According to PBEsol on HSE06 geometries, a C dangling bond (backed by three Si) (charge 0; spin moment 1 μB; 0.9 Å into the 4H-SiC from the interface at the C face (000-1) of 4H-SiC; nearest its centre are C at 0.0 Å, Si at 1.8 Å and Si at 1.8 Å) in a stack of SiO2 on the {0001} faces of 4H-SiC (structural model 3) (remark: atoms' shifts narrowly missed their lab check; one small model of the interface) has a defect-induced initial-state O 1s core-level shift for one atom 3.4 Å from the defect center of -0.06 eV and a defect-induced Si 2p XPS binding energy shift in the initial-state approximation, averaged over 2 atoms located 3.5 Å from the center of the defect of 0.01 eV. At the hybrid DFT (HSE06) level, a substitutional C impurity at the O site in monoclinic hafnium(IV) oxide (P2_1/c) (O site, CN = 3 (Hf), d_avg = 2.08 Å, M = 1 μB (q = +3), 0 μB (q = +2)) (remark: it has rearranged away from the named sites; one charge is never the lowest (negative U); the spin is unsure; the host also self-traps holes; such values missed their lab check) shows a full width at half maximum of the emission band at 0 K for hole capture at charge +2 of 0.56 eV.